DFT results

Q: What does r2SCAN+U+rVV10 give for PdTiO2 (Pm)?
A: The density is 6.46 g/cm³, the energy above competing phases is 125 meV/atom and the states at Fermi level is 0.35 per eV per atom.

Q: What does HSE06 give for YMoO3 (Pnma)?
A: The largest atomic moment is 1.57 μB, the magnetisation is 0.00 T and the lead of parallel spins over the best other order is -123 meV per magnetic atom.

Q: What does r2SCAN give for Sm5Ni3C (Cmcm) (remark: 4f moments left out; the magnetic order is undecided)?
A: The largest atomic moment is 0.10 μB, the magnetisation is 0.01 T and the size of the spin polarisation at Fermi level is 6 %.

Task: estimate the r2SCAN result for ScZn2Ge2 (P63/mmc) (no spin).
Answer: volume 19 Å³/atom

Q: What does r2SCAN+U give for Mg10Mn2V3O15 (Cm)?
A: The bulk modulus is 169 GPa.

Q: What does HSE06 give for Tc2ZnSi3 (Amm2)?
A: The calculated least direct gap is 1.31 eV.

Q: What does r2SCAN give for a LiSi2B(101) slab (P42/nmc)?
A: The surface energy is 1.4 J/m2.

Q: What does r2SCAN+U give for lithium iron fluorosulphate (LiFe(SO4)F) (P-1)?
A: The bulk modulus is 74 GPa.

Task: estimate the r2SCAN result for AlSbO4 (Cmmm).
Answer: volume 10 Å³/atom

Q: What does r2SCAN give for V2Ru3Si (P-3m1)?
A: The net moment is 0.0 μB/atom.

Task: estimate the r2SCAN result for BaCu2S2 (I4/mmm).
Answer: electronic permittivity by r2SCAN 8.48

Task: estimate the r2SCAN+rVV10 result for La2Yb2Te5 (I4/mmm) (remark: the magnetic order is undecided).
Answer: net moment 0.1 μB/atom

Task: estimate the r2SCAN result for AgAlSnS4 (Imma).
Answer: net moment 0.0 μB/atom

Q: What does r2SCAN give for a zinc-blende chromium mononitride(331) slab?
A: The surface energy is 1.7 J/m2.

Q: What does the RPA on the bulk modulus (on r2SCAN's orbitals) give for ScCoB4 (Pbam)?
A: The bulk modulus by the RPA is 222 GPa.

Task: estimate the r2SCAN+rVV10 result for titanium oxynitrate (TiO(NO3)2) (P-3).
Answer: energy of formation -0.9 eV/atom